Calculated properties

Q: What does rev-vdW-DF2 give for the band of the antisymmetric C-H stretch of CH3 bonded to Si (4 modes per cell) at the reacting site after the step O-H* + SiMe2(NMe2)2 → O-SiMe2(NMe2)* + HNMe2 on hydroxylated (101) face of α-cristobalite SiO$_{2}$ with 4.9 OH nm⁻² present as single silanols (1.6 nm² per periodic cell) (remark: the product may have lower forms)?
A: The mean length of the bonds involved in the stretch is 1.103 Å.

Task: estimate the DFT-PBEsol result for the band of the Si-H stretch of SiH bonded to three Si (3 modes per cell) at the reacting site after the step SiH2Cl2(g) → SiHCl2* + H* (at two neighbouring top atoms (bare Si and bare Si)) on otherwise H-covered Si(111) (1.2 nm² cell) (remark: the product may have lower forms).
Answer: mean length of the bonds involved in the stretch 1.506 Å